When BeNiHfS4 [P3m1] is calculated with r2SCAN+rVV10, the V/N is 18 A^3/atom. When Cs2CaMgMn2Bi4 [P42/mcm] is calculated with DFT-r2SCAN, the largest local moment is 4.43 μB, the saturation magnetic polarisation Js is 0.26 T, the absolute value of the spin polarization at EF is 96 % and the energy advantage of parallel spin alignment over the best alternative arrangement is 35 meV per magnetic atom. We ran r2SCAN+U on Li2Mg2NiMnMo2O8 [C222] and found that its largest local moment is 4.15 μB, its saturation magnetic polarisation Js is 0.00 T and its energy advantage of parallel spin alignment over the best alternative arrangement is -127.7 meV per magnetic atom. We ran r2SCAN+rVV10 on CaGa2As2 [R-3m] and found that its formation energy is -0.8 eV atom⁻¹. We ran DFT-r2SCAN on NaBaAlWO6 [P1] and found that its V/N is 14 A^3/atom. When Ba3MgTe4 [P63/mmc] is calculated with DFT-r2SCAN, the magnetic moment per atom is 0.0 μ_B/atom. When the PtBe (111) surface [P213] is calculated with DFT-r2SCAN, the γ_surf is 1.9 J/m^2. When LiNdBe2F8 [P21] is calculated with DFT-r2SCAN, the formation energy is -3.7 eV atom⁻¹. We ran DFT-r2SCAN on VMnC [Pna21] and found that its formation energy is -0.3 eV atom⁻¹. We ran DFT-r2SCAN on TiGa2Sn2 [P2] and found that its formation energy is -0.2 eV atom⁻¹. We ran DFT-r2SCAN on the (112) surface of Cu2MgZrS4 [I-4] and found that its γ_surf is 0.6 J/m^2. When NaSrNi2Ti8N12 [C2/m] is calculated with DFT-r2SCAN, the V/N is 11 A^3/atom.